an extra Co atom in amorphous InGaZnO4, mean over cells' lowest sites by r2SCAN meta-GGA (remark: not checked against measurements; a learned potential made the glass) → transition level above valence band (+3/+2) 0.63 eV
monoclinic IGZO [P2/m, no. 10], mercury-for-gallium substitution (Hg_Ga), Ga and Zn ordered in rows, charge 0, spin 1/2, about Cs symmetry, nucleus: O with 1 Hg at 2.09 Å and 3 In at 2.19 to 2.22 Å, 4.27 Å from the atom with the most spin by HSE06 hybrid DFT → net p spin on the atom (in its PAW sphere) 0.134 electrons
amorphous In-Ga-O with In:Ga = 1:2, O atom (bonded to 1 In and 2 Ga; 3.56 Å from the defect) at an O vacancy (charge 0; the missing O was bonded to 2 In and 2 Ga; nearest metals Ga at 1.8 Å, In at 1.8 Å, Ga at 2.2 Å, In at 2.8 Å and Ga at 3.5 Å) by r2SCAN meta-GGA (remark: such values missed their lab check; a learned potential made the glass; includes a lasting rearrangement of the glass) → quadrupole coupling C_Q of ¹⁷O 5.13 MHz, field-gradient asymmetry η 0.28
(Gd, Ge)-codoped ZrO2 in the antipolar Pbca structure (6.25% and 3.12% cation substitution, respectively, with compensating vacancies at 1.56% of O sites), stress-free, one quasi-random Zr29Gd2GeO63 cell by r²SCAN+rVV10 → volume per cation site 33.89 Å³
beta-gallium oxide, arsenic-for-oxygen substitution (As_O), on the O site with 3 Ga neighbours at a mean 1.87 Å, net spin 1 μB at charge +2 and 0 μB at charge +1, in a metastable form at charge +2 by HISS (remark: one charge is never the lowest (negative U); such values missed their lab check) → vertical emission energy if radiative (electron capture at charge +2) 2.29 eV, vertical photoionization energy (electron release from charge +1) 4.81 eV
ZrO2 in the polar orthorhombic Pca2_1 phase, (111) film at -2% biaxial strain by r²SCAN+rVV10 → density 6.180 g/cm³, effective polar phonon frequency 320 cm-1
Ru(0001) (clean surface), reaction [C3H7O]* + HfCl4 → Cl* + [C3H7O]HfCl3 at a full inhibitor layer of isopropanol (bound by iPrOH → C3H7O* + ½ H2; 3.8 per nm²), 1.57 nm² cell, gas at 10 Pa by transition-state theory on rev-vdW-DF2//r²SCAN+rVV10 (remark: not checked against measurements; from a constrained structure, not a true saddle; the top may be a constrained point on the way into the layer; with estimated vibrations) → log10 of the rate constant of the reaction from the adsorbed state in s⁻¹ (250 °C) 5.4
Cu2O(100) with 5.6 bridging OH per nm² (a model of copper's native oxide), tetrakis(dimethylamido)hafnium adsorbed on a full inhibitor layer of butylphosphonic acid (bound by BuPO3H2 + OH* → PC4H10O3* + H2O; 5.6 per nm²), 1.43 nm² cell, gas at 10 Pa by transition-state theory on rev-vdW-DF2//r²SCAN+rVV10 (remark: not checked against measurements; with estimated vibrations) → log10 of the equilibrium fractional coverage by the intact molecule, ignoring reactions (250 °C) -11.4
monoclinic (P21/c) ZrO2 with Sn on 6.25% of the cation sites and uncompensated vacancies on 3.12% of the O sites, stress-free, one quasi-random Zr30Sn2O62 cell by r2SCAN meta-GGA (remark: not checked against measurements) → energy relative to the polar Pca21 phase -28.5 meV per formula unit
reaction ScCpCl* → ScCl* + (Cp)* on Sc/Si-terminated ScSi(010) (axes c < a < b) by harmonic transition-state theory on optB88-vdW//rev-vdW-DF2 (remark: the same calculation in rev-vdW-DF2 missed its lab check on barriers; the program warned about an electronic state; a much lower path may exist) → log10 of the forward rate constant in s⁻¹ (200 °C) -2.1, log10 of the forward rate constant in s⁻¹ (300 °C) 0.6, log10 of the forward rate constant in s⁻¹ (400 °C) 2.6, log10 of the backward rate constant in s⁻¹ (300 °C, per site at unit coverages) 8.7
the gas-phase dissociative ionization e⁻ + BH(OMe)2 → BH(OMe)⁺ + OCH3 + 2 e⁻ by ωB97M-V//ωB97X-D3(BJ) (remark: not checked against measurements) → thermochemical threshold energy at 0 K 12.04 eV
D022 tantalum trialuminide by rev-vdW-DF2 → highest phonon frequency, without LO-TO splitting 390 cm-1, zero-point energy 0.045 eV/atom, vibrational entropy at 298 K per mole of formula units 98.7 J/(mol K)
Ir(111)-(2×2) with 0.25 ML of O in fcc sites, F atom (in a molecule with no bond to the surface; bonded to Cl; F-Cl 1.66 Å) of intact adsorbed ClF3, coverage 0.98 per nm² by r²SCAN ΔSCF on r²SCAN+rVV10 geometries (remark: not checked against measurements; partly dissociated, with a bond stretched by over 18%; at best metastable, as a reacted form is lower) → initial-state part of the F 1s shift (relative to F bonded to Cl in gaseous ClF3, 1.71 Å from its heavy neighbour, after adding the adsorbate-free surface's work function) 1.24 eV
Cu(111) (clean surface), reaction C2H5* → C2H4 + H* at a full inhibitor layer of iodoethane (bound by EtI → C2H5* + I*; 2.7 per nm²), 1.48 nm² cell by optB88-vdW//r²SCAN+rVV10 (remark: r2SCAN+rVV10 missed its lab check on layers' densities and losses) → activation barrier 0.82 eV, reaction energy (to the adsorbed products) 0.37 eV, reaction energy (to the separated products) 0.74 eV, desorption energy of the gaseous product 0.37 eV
Ti substitutional at the S site of freestanding single-layer 2H-WS2 by rev-vdW-DF2 (remark: such values missed their lab check) → transition level above valence band (+1/0) 0.12 eV, transition level below conduction band (+1/0) 1.74 eV, transition level relative to the vacuum level (+1/0) -5.81 eV, transition level above valence band (0/-1) 2.03 eV, transition level below conduction band (0/-1) -0.17 eV, transition level relative to the vacuum level (0/-1) -3.89 eV
the aqueous cleavage of the Si-N bond of Si(OH)3-N(SiH3)2 (a cluster model of silicon nitride) by H3PO4, 3 further explicit waters, etchant at 1 mol/L, associative path by ωB97M-V/SMD//B3LYP-D4 (remark: this method missed its lab check; the change with temperature is unreliable; ωB97M-V's Si-N barriers are far below those from measured etch rates) → Gibbs energy barrier at 80 °C (largest rise from the reactants or any minimum reached first) 85.2 kJ/mol, log10 of the Eyring rate per bond in s⁻¹ (80 °C, 1 mol/L of etchant) 0.3, Gibbs energy barrier at 160 °C (largest rise from the reactants or any minimum reached first) 104.3 kJ/mol, log10 of the Eyring rate per bond in s⁻¹ (160 °C, 1 mol/L of etchant) 0.4
amorphous In-Ga-Zn oxide (In:Ga:Zn = 1:3:6), Ga atom (bonded to 4 O; 2.26 Å from the defect) at interstitial H (charge -1; as a hydroxyl; nearest metals Ga at 2.3 Å, Zn at 2.4 Å, Zn at 2.5 Å, Zn at 2.6 Å and Zn at 2.6 Å) by r2SCAN meta-GGA (remark: not checked against measurements; a learned potential made the glass; metals trap two of the electrons, and in HSE06 such forms are almost never as stable as charge +1; includes a lasting rearrangement of the glass; without the cell's charged background, about 0.2 eV higher per unit of positive charge; with the core hole its sign may differ) → initial-state Ga 1s binding-energy shift (relative to its element's mean in the defect-free film) 0.08 eV, initial-state Ga 1s binding-energy shift (relative to the same atom without the defect) -0.37 eV
baddeleyite-type hafnium oxide, molybdenum interstitial defect (Mo_i), net spin 1 μB at charge +3 and 2 μB at charge +2, in a metastable form at charge +2 by HSE06 hybrid DFT (remark: a lower electronic state was found; such barriers missed their lab check, and real ones can be far lower) → classical capture barrier from the configuration-coordinate curves (electron capture at charge +3) 0.70 eV, Marcus capture barrier (electron capture at charge +3) 0.21 eV
neutral B atom interacting with a neutral Ta atom in vacuum, lowest electronic state found, the interaction energy over the bare nuclei's repulsion by scalar-relativistic r²SCAN (remark: not checked against measurements) → screening function (0.45 Å apart) 0.0668, screening function (0.5 Å apart) 0.0540, screening function (0.6 Å apart) 0.0363
indium phosphide, fluorine-for-phosphorus substitution (F_P), neutral, F relaxed off the site, like an interstitial beside a vacancy by HSE06 hybrid DFT (remark: rough, as an atom is too loosely held to be harmonic) → stretching force constant between F and In (the 2 nearest In among the neighbors of F and of its starting site) 3.4 eV/Å², stretching force constant between F and In (the 3rd to 4th nearest In among the neighbors of F and of its starting site) -0.1 eV/Å²
aqueous Si-Si cleavage reaction between HF and the SiH(SiH3)2-SiH3 cluster model of silicon, 3 further explicit waters, etchant at 1 mol/L, direct path with no adduct by ωB97M-V/SMD//B3LYP-D4 (remark: this method missed its lab check) → Gibbs energy of the reactant complex relative to the separated reactants (25 °C) 31.8 kJ/mol, Gibbs energy of the transition state relative to the separated reactants (Si-F forms, Si-Si breaks and 3 H transfers, 25 °C) 119.2 kJ/mol, Gibbs energy of the product complex relative to the separated reactants (25 °C) -40.8 kJ/mol
the Σ9 (111)/(-1-15)[1-10] asymmetric tilt grain boundary in bcc Nb by r2SCAN meta-GGA (remark: this method missed its lab check) → grain boundary energy 1.306 J/m², excess volume per area 0.18 Å
elementary step H2* + F* → HF* + H* on Mo3Si(110) with Si termination by rev-vdW-DF2 (remark: this method missed its lab check; the top lies below the separated reactants or products) → activation barrier from the separately adsorbed reactants 1.18 eV
BPSG dielectric containing three boron and two phosphorus atoms per 14 silicon atoms (represented by Si28B6P4O75), one H2 molecule, at one cell's bottleneck, in a ring of 5 Si, 1 B, 1 P and 7 O atoms, centred 2.1 Å from the nearest atom of the undisturbed glass, closest contact H to O 2.38 Å by r²SCAN on r²SCAN+rVV10 geometries (remark: not checked against measurements; the glass is a bond-switching model) → barrier to permeation (highest point of the easiest path through the glass, relative to the free gas) 0.33 eV, barrier to diffusion (highest point of the easiest path through the glass, relative to the lowest site) 0.36 eV